Calculated properties

Calculations on one impact of a neutral 50 eV Ar atom on Si(100)-(2×1) with F-saturated dimers (1 F on each dimer Si) (incident along the normal, aimed at a point 0.1 Å from the middle of the widest gap between the top atoms, on a line that passes 1.89 Å from Si 1.2 Å below the top and 0.15 Å from Si 2.5 Å below the top, slab at 0 K, depths below the host's highest atom, negative above it) with r2SCAN molecular dynamics (remark: one trajectory, not a mean) yield a kinetic energy carried by the projectile 503.9 fs into the trajectory of 0.02 eV.